Calculations on a (100)-oriented surface of monoclinic PtTe<sub>5</sub> [P2/m] (15.3 Å film) with vdW-DF3-opt2 (remark: doubtful: it includes the strain energy of another functional's geometry) yield an E<sub>surf</sub> of 0.4 J/m².

Calculations on a (110)-oriented surface of tetragonal Y<sub>2</sub>PdGa [P4/mmm] (4.9 Å film) with HISS (remark: doubtful: it includes the strain energy of another functional's geometry) yield an E<sub>surf</sub> of 1.1 J/m².

Calculations on a (11-20)-oriented surface of rhombohedral YCo<sub>2</sub>Zn [R3m] (8.0 Å film) with DFT-PBEsol yield an E<sub>surf</sub> of 1.8 J/m².

With SCAN+rVV10, we obtain for a (110)-oriented surface of tetragonal MgHfIr<sub>2</sub> [P4/mmm] (11.4 Å film) (remark: doubtful: it includes the strain energy of another functional's geometry) an E<sub>surf</sub> of 2.6 J/m².

Calculations on the (100) surface of BeCd3S4 [I-42m] (8.4 Å film) with DFT-HSE06 yield an E<sub>surf</sub> of 1.1 J/m².

Calculations on the (11-20) surface of Co3Ag [P-6m2] (7.7 Å film) with MACE-MPA-0 (machine-learned potential) yield an E<sub>surf</sub> of 1.5 J/m².

With HISS+SOC, we obtain for the (11-20) surface of CaZnSbH [R-3m] (8.6 Å film) (remark: doubtful: it includes the strain energy of another functional's geometry) an E<sub>surf</sub> of 0.5 J/m².

With DFT-HSE06, we obtain for a (100)-oriented surface of tetragonal RuNbO<sub>4</sub> [P-42<sub>1</sub>m] (4.8 Å film) an E<sub>surf</sub> of 1.2 J/m².